Calculated properties

YMgAg (P-62m) by r2SCAN meta-GGA => mass density 5.21 g/cc, formation energy with respect to competing phases -23 meV atom⁻¹, E_coh per atom 3.19 eV per atom, electronic DOS g(EF) 0.81 per eV per atom
AlGeP (P3m1) by r2SCAN+rVV10 => mass density 3.40 g/cc, formation energy with respect to competing phases 63 meV atom⁻¹, E_coh per atom 4.21 eV per atom
CaIrSn (Pnma) by r2SCAN meta-GGA => mass density 8.94 g/cc, formation energy with respect to competing phases 1 meV atom⁻¹, E_coh per atom 4.78 eV per atom, electronic DOS g(EF) 0.52 per eV per atom
Rb16K7NaRh8Cl48 (P-3m1) by HSEsol => mass density 2.74 g/cc, formation energy with respect to competing phases 5 meV atom⁻¹
SrSn2Br6 (C2/m) by rev-vdW-DF2 => mass density 4.59 g/cc, formation energy with respect to competing phases 21 meV atom⁻¹
DyZrPd6 (Fm-3m) by r2SCAN meta-GGA => mass density 11.26 g/cc, formation energy with respect to competing phases 6 meV atom⁻¹, electronic DOS g(EF) 0.14 per eV per atom
Pd13Ga2 (C2/m) by r2SCAN meta-GGA => mass density 11.43 g/cc, formation energy with respect to competing phases 17 meV atom⁻¹, E_coh per atom 4.20 eV per atom, electronic DOS g(EF) 1.19 per eV per atom
nickel arsenate (Cmce) by r2SCAN meta-GGA => mass density 5.56 g/cc, formation energy with respect to competing phases -26 meV atom⁻¹, E_coh per atom 4.58 eV per atom [expt.: Ni3(AsO4)2 (xanthiosite, P21/c): density = 5.37 g/cm³ (measured specific gravity)]